First-principles data

With PBEsol, we obtain for a (10-10)-oriented surface of intermetallic LaPd2In in P6_3/mmc (12.0 Å film) a mean nearest-neighbour distance of 2.769 Å, a film thickness t from the outermost nuclear positions of 10.17 Å and a shortest nearest-neighbor distance of 2.671 Å.
With optB88-vdW, we obtain for a two-dimensional structure of 1T-hafnium disulfide (4 layers) an electron affinity (EA) of 5.44 eV.
Calculations on the scandium indium oxide ScInO3 in R3c with PBEsol yield a total (electronic + ionic) dielectric constant of 16.2.
Calculations on a two-dimensional structure of SnPtSSe3 in Pm (2 layers) with PBEsol (remark: doubtful) yield an E_vac − E_VBM of 5.26 eV.
Calculations on Hf2GeSiO8 in I-4 with SevenNet-l3i5 (machine-learned potential) yield a V/N of 10.2 Å3/atom.
Calculations on SnCd2Se2Te in P3m1 with PBE yield a density of states within about 0.4 eV of the Fermi energy of 0.133 states/eV per atom.
With PBE, we obtain for intermetallic AuCuSn2 in P-3m1 an elastic stiffness c13 of 51.94 GPa, an elastic stiffness c33 of 141.3 GPa and an elastic stiffness c44 of 35.08 GPa.
With PBE, we obtain for ordered Al0.25In0.75P in P-43m a V/N of 24.9 Å3/atom.
Calculations on a neutral Ge vacancy (site 1 of 2) in GeSiO4 in Pmmm (36-atom cell) with PBEsol (remark: doubtful: the moment doesn't fit the electron count, so bands are partly filled on this k-mesh) yield a net spin magnetic moment per cell of 3.373 μ_B and a largest local magnetic moment (spin contribution) of 0.366 μ_B.
Calculations on a two-dimensional structure of Sn2Pt2S3Se5 in Pm (1 layer) with rVV10 (remark: doubtful) yield an E_vac − E_VBM of 6.00 eV.
Calculations on a neutral bismuth vacancy (V_Bi) in intermetallic Au2Bi in Fd-3m (24-atom cell, Bi-rich) with PET-OMat-S (machine-learned potential) yield a formation energy of 0.77 eV.
Calculations on a (11-20)-oriented surface of InBP2 in R3m (5.4 Å film) with r²SCAN yield a mean nearest-neighbour distance of 2.074 Å, a film thickness t from the outermost nuclear positions of 4.344 Å and a shortest nearest-neighbor distance of 1.903 Å.